DFT results

Task: estimate the transition-state theory on r2SCAN+rVV10 result for the reaction O-H* + HfCl4 → O-HfCl3* + HCl at a full inhibitor layer of butylphosphonic acid (bound by BuPO3H2 + OH* → PC4H10O3* + H2O; 0.7 per nm²) on methyl-terminated amorphous SiO2 with residual OH (2.8 Si-CH3 and 1.4 OH per nm²), a model of SiOCH (A = 1.45 nm², P = 10 Pa) (remark: not checked against measurements; one patch of a glass that a learned potential made; the slab may have a lower form; with estimated vibrations).
Answer: log10 of the pre-exponential factor for the reaction from the adsorbed state in s⁻¹ at 250 °C 13.1 and log10(k/s⁻¹) from the adsorbed state at 250 °C -4.8